DD-RSH-CAM gives a Si$_\text{Al}$ center in rhombohedral perovskite LaAlO$_3$ a Si–O nearest-neighbour bond length for charge +1 of 1.80 Å and an off-center distance of the Si dopant, charge state +1 of 0.00 Å.

r2SCAN gives a Si$_\text{Ga}$ center in alpha-Ga$_2$O$_3$ a Si–O nearest-neighbour bond length for charge +1 of 1.77 Å and an off-center distance of the Si dopant, charge state +1 of 0.11 Å.

DD-RSH-CAM predicts that Si on Ti's site in rutile TiO2 [P42/mnm] has a Si–O nearest-neighbour bond length for charge +2 of 1.69 Å, an off-center distance of the Si dopant, charge state +2 of 0.28 Å, a Si–O nearest-neighbour bond length for charge +1 of 1.76 Å, an off-center distance of the Si dopant, charge state +1 of 0.15 Å, a Si–O nearest-neighbour bond length for charge 0 of 1.80 Å and an off-center distance of the Si dopant, charge state 0 of 0.00 Å.

HSE06 predicts that Si on Hf's site in HfO2 [Pca21] (remark: this charge state isn't settled) has a Si–O nearest-neighbour bond length for charge -1 of 1.68 Å, an off-center distance of the Si dopant, charge state -1 of 0.59 Å, a Si–O nearest-neighbour bond length for charge -2 of 1.75 Å and an off-center distance of the Si dopant, charge state -2 of 0.49 Å.

HSE06 gives a Si$_\text{i}$ center in cubic Dy$_2$O$_3$ a Si–O nearest-neighbour bond length for charge +4 of 1.63 Å, a Si–O nearest-neighbour bond length for charge +2 of 1.71 Å and a Si–O nearest-neighbour bond length for charge 0 of 1.73 Å.

HSE06 gives a Si$_\text{Ti}$ center in tetragonal perovskite BaTiO$_3$ (remark: the perfect host is probably unstable at 0 K) a Si–O nearest-neighbour bond length for charge +2 of 1.65 Å, an off-center distance of the Si dopant, charge state +2 of 0.49 Å, a Si–O nearest-neighbour bond length for charge 0 of 1.65 Å and an off-center distance of the Si dopant, charge state 0 of 0.45 Å.

r2SCAN gives a Si$_\text{Sc}$ center in cubic Sc$_2$O$_3$ [Ia$\bar{3}$, #206] (on the 24d site with 6 O neighbours at a mean 2.12 Å) a Si–O nearest-neighbour bond length for charge +1 of 1.69 Å, an off-center distance of the Si dopant, charge state +1 of 0.29 Å, a Si–O nearest-neighbour bond length for charge -1 of 1.67 Å and an off-center distance of the Si dopant, charge state -1 of 1.27 Å.

r2SCAN gives a Si$_\text{Zr}$ center in ordered Hf$_{0.5}$Zr$_{0.5}$O$_2$ [P$\bar{1}$, #2] (an ordered alloy) a Si–O nearest-neighbour bond length for charge +4 of 1.69 Å, an off-center distance of the Si dopant, charge state +4 of 0.55 Å, a Si–O nearest-neighbour bond length for charge +2 of 1.66 Å, an off-center distance of the Si dopant, charge state +2 of 0.65 Å, a Si–O nearest-neighbour bond length for charge 0 of 1.65 Å and an off-center distance of the Si dopant, charge state 0 of 0.52 Å.

DD-RSH-CAM gives a Si$_\text{i}$ center in rhombohedral YOF [R$\bar{3}$m, #166] (remark: this charge state isn't settled) a Si–O nearest-neighbour bond length for charge +2 of 1.68 Å, a Si–O nearest-neighbour bond length for charge -2 of 1.75 Å and a Si–O nearest-neighbour bond length for charge -3 of 1.75 Å.

DD-RSH-CAM gives a Si$_\text{O}$ center in B-Ta$_2$O$_5$ [C2/c, #15] (on the 4e site with 2 Ta neighbours at a mean 1.91 Å) a Si–O nearest-neighbour bond length for charge -2 of 1.75 Å and an off-center distance of the Si dopant, charge state -2 of 1.47 Å.

DD-RSH-CAM gives interstitial Si in rutile GeO2 [P42/mnm] a Si–O nearest-neighbour bond length for charge +4 of 1.60 Å and a Si–O nearest-neighbour bond length for charge +2 of 1.65 Å.

r2SCAN gives a Si$_\text{O}$ center in ferroelectric LiTaO$_3$ [R3c, #161] a Si–O nearest-neighbour bond length for charge +6 of 1.79 Å, an off-center distance of the Si dopant, charge state +6 of 3.28 Å, a Si–O nearest-neighbour bond length for charge +4 of 1.83 Å, an off-center distance of the Si dopant, charge state +4 of 2.03 Å, a Si–O nearest-neighbour bond length for charge +2 of 1.71 Å and an off-center distance of the Si dopant, charge state +2 of 1.07 Å.

r2SCAN+rVV10 predicts that a Si$_\text{i}$ center in α-SnO has a Si–O nearest-neighbour bond length for charge +1 of 1.74 Å.

r2SCAN gives Si on O's site in cubic SrTiO3 [Pm-3m] (remark: the perfect host is probably unstable at 0 K) a Si–O nearest-neighbour bond length for charge +6 of 1.62 Å, an off-center distance of the Si dopant, charge state +6 of 1.71 Å, a Si–O nearest-neighbour bond length for charge +4 of 1.67 Å, an off-center distance of the Si dopant, charge state +4 of 0.92 Å, a Si–O nearest-neighbour bond length for charge +2 of 1.71 Å and an off-center distance of the Si dopant, charge state +2 of 0.79 Å.

DD-RSH-CAM predicts that a Si$_\text{Zr}$ center in t-ZrO$_2$ (remark: this charge state isn't settled) has a Si–O nearest-neighbour bond length for charge +4 of 1.65 Å, an off-center distance of the Si dopant, charge state +4 of 0.87 Å, a Si–O nearest-neighbour bond length for charge +3 of 1.65 Å, an off-center distance of the Si dopant, charge state +3 of 0.81 Å, a Si–O nearest-neighbour bond length for charge 0 of 1.67 Å and an off-center distance of the Si dopant, charge state 0 of 0.00 Å.

HSE06 gives a Si$_\text{O}$ center in hexagonal La$_2$O$_3$ (on the 2d site with 4 La + 3 O neighbours at a mean 2.60 Å) a Si–O nearest-neighbour bond length for charge +6 of 1.62 Å, an off-center distance of the Si dopant, charge state +6 of 0.80 Å, a Si–O nearest-neighbour bond length for charge +4 of 1.70 Å, an off-center distance of the Si dopant, charge state +4 of 0.78 Å, a Si–O nearest-neighbour bond length for charge 0 of 1.79 Å and an off-center distance of the Si dopant, charge state 0 of 1.22 Å.

r2SCAN predicts that interstitial Si in wurtzite BeO [P63mc] has a Si–O nearest-neighbour bond length for charge +4 of 1.74 Å, a Si–O nearest-neighbour bond length for charge +2 of 1.69 Å, a Si–O nearest-neighbour bond length for charge 0 of 1.61 Å, a Si–O nearest-neighbour bond length for charge -1 of 1.66 Å, a Si–O nearest-neighbour bond length for charge -2 of 1.68 Å and a Si–Be nearest-neighbour bond length for charge -4 of 1.96 Å.

r2SCAN predicts that a Si$_\text{O}$ center in tetragonal rutile SnO$_2$ has a Si–O nearest-neighbour bond length for charge +6 of 1.63 Å, an off-center distance of the Si dopant, charge state +6 of 2.81 Å, a Si–O nearest-neighbour bond length for charge +4 of 1.65 Å and an off-center distance of the Si dopant, charge state +4 of 3.03 Å.

HSE06 gives a Si$_\text{Ti}$ center in tetragonal PbTiO$_3$ a Si–O nearest-neighbour bond length for charge 0 of 1.63 Å and an off-center distance of the Si dopant, charge state 0 of 0.05 Å.

HSE06 predicts that a Si$_\text{i}$ center in WO$_3$ [P2$_1$/c, #14] has a Si–O nearest-neighbour bond length for charge +4 of 1.66 Å.

DD-RSH-CAM predicts that Si on Ti's site in Pb2ZrTiO6 [R3m] (remark: this charge state isn't settled) has a Si–O nearest-neighbour bond length for charge +4 of 1.62 Å, an off-center distance of the Si dopant, charge state +4 of 0.66 Å, a Si–O nearest-neighbour bond length for charge +3 of 1.63 Å, an off-center distance of the Si dopant, charge state +3 of 0.68 Å, a Si–O nearest-neighbour bond length for charge 0 of 1.78 Å and an off-center distance of the Si dopant, charge state 0 of 0.10 Å.

DD-RSH-CAM gives Si on O's site in cubic Y2O3 [Ia-3] (remark: this charge state isn't settled) a Si–O nearest-neighbour bond length for charge +6 of 1.60 Å, an off-center distance of the Si dopant, charge state +6 of 2.36 Å, a Si–O nearest-neighbour bond length for charge +5 of 1.61 Å, an off-center distance of the Si dopant, charge state +5 of 2.41 Å, a Si–O nearest-neighbour bond length for charge +4 of 1.65 Å and an off-center distance of the Si dopant, charge state +4 of 2.35 Å.

HSE06 predicts that a Si$_\text{Y}$ center in YAG (Y$_3$Al$_5$O$_{12}$) has a Si–O nearest-neighbour bond length for charge +1 of 1.71 Å, an off-center distance of the Si dopant, charge state +1 of 0.88 Å, a Si–O nearest-neighbour bond length for charge -1 of 1.85 Å and an off-center distance of the Si dopant, charge state -1 of 0.65 Å.